Calculated properties

Q: What does HSE06 give for Sr incorporated on the Ga sublattice (SrGa) in beta-gallium(III) oxide (Ga_oct site, defect charge -1)?
A: The on-site IFC of Sr (softest axis) is 11.0 eV/Å², the on-site force constant of Sr along the intermediate principal axis is 16.1 eV/Å² and the maximum principal value of the onsite force-constant tensor Φii of the strontium atom is 19.2 eV/Å².